Compound, Space group, Case, Method, Calculated band gap [eV], lab value
Cd2 Pb4 S1 Se4 Te1, No. 5, (100) in-plane biaxial strain of -1.6%, M06-SX, 0.8, -
α-CF4, No. 15, -, HSE06+D3, 11.8, -
Al8 Cu1 Gd2 Ge4 Pt1, No. 12, -, HSEsol, 0.0, -
Bi1 Nb1 Se4, No. 52, -, DFT-HSE06, 0.2, -
Zn2Hg4SSe5, P3m1, -, TPSSh, 0.2, -
Mg2 Mn1 O6 Te1, No. 1, magnetic ordering: 120° spiral, DFT-HSE06, 2.4, -
Br1 Cl5 K2 Te1, No. 107, +1.2% uniaxial deformation along [100], DFT-r2SCAN, 2.5, -
Tl2SnCl6, Fm-3m, +0.75% biaxial strain in the (001) plane, DFT (LDA), 1.9, -
Br8 C10, No. 14, -, DSH, 3.8, -
Mo1 Nb2 S8 Ta1, No. 187, -, r²SCAN+D3(BJ), 0.0, -
O6 Sb1 Sr2 Ta1, No. 148, external pressure of 6 GPa, GW (G₀W₀@PBEsol), 2.1, -
Hg1 Pb1 Se2, No. 122, keeping the CdHgSe2 lattice, B1WC, 1.5, -
MgHg2Be2S5, I-4m2, on the lattice of MgHg2Be2Se5, B3LYP, 2.3, -
Mn4 Si3 Sn1 Sr2, No. 38, -, DFT-r2SCAN, 0.0, -
Si1 Ta2, No. 140, +0.8% uniaxial deformation along [100], HISS, 0.0, "unstrained Si1 Ta2 (I4/mcm): band gap = 0 eV (metallic, no gap)"
Mn3 O7 P1, No. 160, -, TM, 0.0, -